Calculations on a N interstitial defect (N_i) in alpha-quartz silica (total spin moment of 0 μB in the -1 charge state and 1 μB in the -2 charge state, with a metastable structure in the -1 charge state) with DFT-r2SCAN (remark: a lower electronic state was found; one charge is never the lowest (negative U); one vibration describes it poorly; such values missed their lab check) yield a S_HR in charge state -1, from the geometry of charge state -2 of 94, an effective vibrational energy ħΩ of the charge -1 state along the -1/-2 configuration coordinate of 25 meV, an effective vibrational energy ħΩ of the charge -2 state along the -1/-2 configuration coordinate of 40 meV and a full width at half maximum of the emission band at 0 K for hole capture at charge -2 of 0.66 eV.
Calculations on a vacant Hf site (Va_Hf) in o-hafnium oxide (#29) (total spin moment of 0 μB in the 0 charge state and 1 μB in the -1 charge state) with DD-r²SCAN (remark: the same atoms are lower as another defect; a lower electronic state was found; one vibration describes it poorly; such values missed their lab check) yield a S_HR in charge state 0, from the geometry of charge state -1 of 31, an effective vibrational energy ħΩ of the charge 0 state along the 0/-1 configuration coordinate of 82 meV, a S_HR in charge state -1, from the geometry of charge state 0 of 130 and an effective vibrational energy ħΩ of the charge -1 state along the 0/-1 configuration coordinate of 32 meV.
Calculations on a H interstitial defect (H_i) in beta-silicon nitride (total spin moment of 0 μB in the +1 charge state and 1 μB in the 0 charge state, with a metastable structure in the +1 charge state) with HISS (remark: a lower electronic state was found; one charge is never the lowest (negative U); one vibration describes it poorly; such values missed their lab check) yield a S_HR in charge state +1, from the geometry of charge state 0 of 14, an effective vibrational energy ħΩ of the charge +1 state along the +1/0 configuration coordinate of 356 meV and an effective vibrational energy ħΩ of the charge 0 state along the +1/0 configuration coordinate of 70 meV.